Calculated properties

compound  system  method  remark  Arrhenius parameter E_a for the forward rate constant at 250 °C [eV]  log10 of the forward reaction rate constant in s⁻¹, T = 250 °C  log10 of the rate constant of the reverse reaction in s⁻¹ at 250 °C  Arrhenius activation energy of the gaseous product's desorption step, 250 °C [eV]  log10 of the desorption rate constant of the gaseous product in s⁻¹ at 250 °C
amorphous HfO₂ film surface with an areal OH density of 6.7/nm²  reaction C11H19O2* + H* → Hthd at a full inhibitor layer of 2,2,6,6-tetramethyl-3,5-heptanedione (enol) (bound by Hthd + OH* → C11H19O2* + H2O; 1.7 per nm²), 1.19 nm² supercell  transition-state theory on ωB97M-V//r²SCAN+rVV10  r2SCAN+rVV10 missed its lab check on layers' densities and losses; one patch of a glass that a learned potential made  1.24  1.0  10.5  1.07  8.3